When C₈H₅N₅ (P1̄, triclinic) is calculated with r2SCAN+rVV10 shifted to the HSE06 gap, the refractive index at 589 nm at 28° to the c axis is 1.53, the refractive index at 589 nm in a direction 25° from the a axis is 1.89 and the refractive index n at 34° from [010] (λ = 589 nm) is 1.93.
We ran r2SCAN+rVV10 shifted to the HSE06 gap on CsAgCu₂Cl₄ (I222, orthorhombic) and found that its n (E ∥ a, λ = 589 nm) is 1.83, its RI at 589 nm (along b) is 1.80 and its n (E ∥ c, λ = 589 nm) is 1.83.
When C24H26Cl14N4Si (C2/m) is calculated with r2SCAN+rVV10 shifted to the HSE06 gap, the refractive index at 589 nm at 40° to the c axis is 1.69, the RI at 589 nm (along b) is 1.72 and the refractive index at 589 nm in a direction 29° from the a axis is 1.82.
We ran r2SCAN+U shifted to the HSE06 gap on LiTiO₂ (P1̄, triclinic) and found that its refractive index n at 20° from [010] (λ = 589 nm) is 2.30, its refractive index at 589 nm at 38° to the c axis is 2.32 and its refractive index at 589 nm in a direction 21° from the a axis is 2.58.
When C₁₆H₃₈Cl₂CuN₆O₈ (P1̄, triclinic) is calculated with r2SCAN+rVV10 shifted to the HSE06 gap, the refractive index n at 34° from [010] (λ = 589 nm) is 1.59, the refractive index at 589 nm in a direction 44° from the a axis is 1.61 and the refractive index at 589 nm at 50° to the c axis is 1.62.
We ran r2SCAN+rVV10 shifted to the HSE06 gap on Na3Y2ScSe6 (C2/m) and found that its index of refraction at 589 nm for light polarized perpendicular to the ab-plane is 2.43, its RI at 589 nm (along b) is 2.63 and its n (E ∥ a, λ = 589 nm) is 2.63.
When Ba₃Sb₂ (P3̄m1, trigonal) is calculated with r2SCAN+rVV10 shifted to the HSE06 gap, the refractive index at 589 nm (E ⊥ c) is 3.29 and the n (E ∥ c, λ = 589 nm) is 3.18.
When Ga₃AsTe₂Se (Cm, monoclinic) is calculated with r2SCAN+rVV10 shifted to the HSE06 gap, the refractive index at 589 nm in a direction 48° from the a axis is 3.50, the RI at 589 nm (along b) is 3.52 and the refractive index at 589 nm at 39° to the c axis is 3.54.
When Sr₂ZnMoO₆ (I4/m, tetragonal) is calculated with r2SCAN shifted to the HSE06 gap, the refractive index at 589 nm (E ⊥ c) is 2.31 and the n (E ∥ c, λ = 589 nm) is 2.30.
We ran r2SCAN shifted to the HSE06 gap on FeMo₂Se₄ (P1̄, triclinic) and found that its refractive index (589 nm, nearly ⊥ ab plane) is 3.80, its refractive index at 589 nm in a direction 14° from the a axis is 4.64 and its refractive index n at 18° from [010] (λ = 589 nm) is 4.81.
When Cs₄AuH₂Cl (P2/m, monoclinic) is calculated with r2SCAN+rVV10 shifted to the HSE06 gap, the refractive index at 589 nm in a direction 7° from the a axis is 1.89, the refractive index (589 nm, nearly ⊥ ab plane) is 1.91 and the RI at 589 nm (along b) is 1.92.
When Na₃Mg₂IrO₆ (C2/m, monoclinic) is calculated with r2SCAN shifted to the HSE06 gap, the RI at 589 nm (along b) is 0.10, the n (E ∥ a, λ = 589 nm) is 0.24 and the index of refraction at 589 nm for light polarized perpendicular to the ab-plane is 2.72.
We ran r2SCAN+rVV10 shifted to the HSE06 gap on SrSnS2 (Cm) and found that its refractive index at 589 nm at 43° to the c axis is 3.39, its refractive index at 589 nm in a direction 38° from the a axis is 3.54 and its RI at 589 nm (along b) is 3.95.
We ran r2SCAN shifted to the HSE06 gap on Cs2SiB4O9 (C2) and found that its RI at 589 nm (along b) is 1.58, its refractive index at 589 nm in a direction 61° from the a axis is 1.58 and its refractive index at 589 nm at 17° to the c axis is 1.60.
When Gd2MgCoO6 (R-3) is calculated with r2SCAN+U shifted to the HSE06 gap, the refractive index at 589 nm (E ⊥ c) is 2.49 and the n (E ∥ c, λ = 589 nm) is 2.47.
When Tl5I3Br2 (C2/m) is calculated with r2SCAN+rVV10 shifted to the HSE06 gap, the refractive index at 589 nm at 14° to the c axis is 2.50, the RI at 589 nm (along b) is 2.52 and the refractive index at 589 nm in a direction 15° from the a axis is 2.52.